Crystal	Symmetry	Functional	Remark	Intrinsic carrier concentration ni at T = 300 K [per cm³]	Intrinsic carrier concentration ni at T = 600 K [per cm³]	Intrinsic carrier concentration ni at T = 900 K [per cm³]
RhAsP	No. 14	r2SCAN + spin-orbit coupling	The undoped crystal's own electrons and holes change the coefficient by 10 μV/K or more up to 10¹⁸ per cm³ at 600 K and up to 10¹⁹ at 900 K, and the second set's often at heavier doping and lower temperature too. Those values hang on the gap, and on giving electrons and holes the same relaxation time. r2SCAN usually makes a gap too narrow. HSE06 gives these bands a gap of 0.87 eV	5.1e+14	5.9e+17	8.5e+18
BiInTe2	R3m	HSE06 + spin-orbit coupling	-	1.7e+19	3.4e+19	6.9e+19